Calculated properties

ωB97X-D3(BJ) predicts that the transition state of the gas-phase oxygen transfer MoO2I2 + CO → MoOI2 + CO2 (along the singlet reaction coordinate) has a magnitude of the imaginary wavenumber of 573 cm-1, a r_Mo–C (extra reactant–reactant bond) of 2.06 Å, a Mo-C Mayer bond order (extra bond between the reactants) of 0.68 and a Hirshfeld charge of the first reactant fragment of -0.02 e.

ωB97X-D3(BJ) predicts that the transition state for CH<sub>3</sub>CH<sub>2</sub>SH + Si(NH<sub>2</sub>)(OSiH<sub>3</sub>)<sub>3</sub> → NH<sub>3</sub> + Si(OSiH<sub>3</sub>)<sub>3</sub>(SCH<sub>2</sub>CH<sub>3</sub>) in the gas phase (singlet path; second reactant: a molecular model of an amino group on oxide; surface modeled: silicon oxynitride) has a magnitude of the imaginary wavenumber of 158 cm-1, a r_S–Si (extra reactant–reactant bond) of 3.10 Å, a S-Si Mayer bond order (extra bond between the reactants) of 0.16 and a Hirshfeld charge of the first reactant fragment of -0.20 e.

ωB97X-D3(BJ) gives the transition state of the gas-phase abstraction Ir(MeCp)(chd) + OH → Ir(cyclo[C(CH2)CHCHCHCH])(chd) + H2O (doublet path; chd: 1,3-cyclohexadiene) a magnitude of the imaginary wavenumber of 305 cm-1, a Hirshfeld charge of the first reactant fragment of 0.08 e and an α minus β electron population on the first reactant's atoms of 0.28.

ωB97X-D3(BJ) gives the transition state of the gas-phase abstraction Ni(acac)2 + OH → Ni(CH3C(O)CHC(CH2)O)(acac) + H2O (quartet path; acac: acetylacetonate) a magnitude of the imaginary wavenumber of 1029 cm-1, a r_Ni–O (extra reactant–reactant bond) of 1.97 Å, a Ni-O Mayer bond order (extra bond between the reactants) of 0.58, a Hirshfeld charge of the first reactant fragment of 0.24 e and an α minus β electron population on the first reactant's atoms of 2.93.